Calculated properties

Compound; Space group; Case; Functional; Remark; Result
Mg₃Ba; P6₃/mmc, no. 194; -; PBEsol; -; volume per atom 32.1 Å³/atom
TaTiVC₃; P3m1, no. 156; neutral carbon vacancy (Vac_{C}) (next to 3 Ta and 3 Ti), 24-atom cell, from the pure elements; LDA; doubtful: it includes the strain energy of another functional's geometry; energy of formation 0.97 eV
Be2SeTe; I-42d; I substituting for Te, 1 in 16; HSE06; doubtful: it includes the strain energy of another functional's geometry; substitution energy 2.34 eV
Ir4Al2InSn3; Pm; -; HSE06; -; calculated energy gap 0.00 eV
Co₂Ru₇Mo; Cm, no. 8; neutral cobalt vacancy (VCo) (site 1 of 2), 30-atom cell, from the pure elements; r2SCAN; -; energy of formation 2.10 eV
Al₄InAs₄Sb; R3m, no. 160; neutral indium self-interstitial (Inᵢ), 40-atom cell, from the pure elements; r2SCAN+D4; -; energy of formation 3.46 eV
chalcopyrite CdGeAs₂; I4̄2d, no. 122; substitutional niobium impurity at the cadmium site (NbCd), 1 in 10; PBEsol; -; substitution energy 1.60 eV
RhCa₃Sr; P1̄, no. 2; neutral calcium vacancy (VCa) (10-fold site), 30-atom cell; PBEsol; -; density of states N(E) averaged over approximately EF ± 0.4 eV 0.695 states/eV per atom
Sr3BeN2O; P4/mmm; (110) surface, 10.6 Å film; r2SCAN; -; calculated energy gap 1.26 eV
Cu3GeO4; Pmn21; -; HSE06; doubtful; calculated energy gap 0.47 eV
Al₄Ir₂Ru₅CoTi₄; I4mm, no. 107; far pair; r2SCAN; -; "unit-cell parameter a 6.035 angstrom; lattice parameter c 24.07 angstrom; shortest Co–Co distance 5.216 angstrom"
Al₃InP₂Sb₂; Cmm2, no. 35; substitutional silicon impurity at the antimony site (SiSb), 1 in 8; r2SCAN; -; "unit-cell parameter a 8.157 angstrom; length of lattice vector b 8.371 angstrom; lattice parameter c 5.975 angstrom; mean distance between the dopant and its 4 nearest neighbours 2.469 angstrom; relative change in volume per atom -1.624 %"
RbLiZnO2; C2/m; S substituting for O (3-fold site), 4.17% S; TM; -; "calculated widest gap in the density of states around EF 2.180 eV; calculated HOMO-LUMO gap 2.180 eV"
GaNi₂Zr₂Sb; I4̄2d, no. 122; -; PBEsol; -; formation enthalpy -0.76 eV per atom
NbTaTi₂C₂; P3m1, no. 156; -; PET-OMat-S (machine-learned potential); -; "C44 30.58 GPa; ν_VRH 0.334"
AuRh₂La₂; P2/m, no. 10; -; PBEsol; -; "density of states N(E) averaged over approximately EF ± 0.4 eV 0.631 states/eV per atom; G_VRH 23.63 GPa; Hill-averaged Young's modulus 65.23 GPa; ν_VRH 0.380; speed of sound (longitudinal, polycrystalline) 3.462 km s⁻¹; transverse acoustic velocity vT in polycrystalline form 1.522 km s⁻¹"
SrTe; P6₃/mmc, no. 194; (112̄0) facet, 11.5 Å film; PBEsol; -; specific surface energy 0.59 J m-2
InAl₂Cu₄BS₈; C2, no. 5; -; PBEsol+D3; -; volume per atom 17.2 Å³/atom
Mg2La3In; P4/mmm; (110) surface, 5.5 Å film; r2SCAN; -; density of states N(E) averaged over approximately EF ± 0.2 eV 1.155 states/eV per atom
ZnCd₂Mg₂S₅; Imm2, no. 44; (100) facet, 6.0 Å film; r2SCAN+D3(BJ)-ATM; -; calculated energy gap 2.51 eV
NiCu2AgAl; Pm; -; MS-B86bl; -; "density of states N(E) averaged over approximately EF ± 0.4 eV 0.546 states/eV per atom; spin polarisation of the electronic states near the Fermi level -24.05 %; largest on-site spin moment 0.485 μ_B"
Pt₃Rh₅; P4/mmm, no. 123; -; r2SCAN; -; formation enthalpy -0.02 eV per atom
LiMgN; F-43m; (110) surface, 3.5 Å film; sX-LDA; -; electron affinity 2.25 eV
Pb₃SeTe₂; Immm, no. 71; (001) facet, 20.1 Å film; WC; doubtful: it includes the strain energy of another functional's geometry; specific surface energy 0.40 J m-2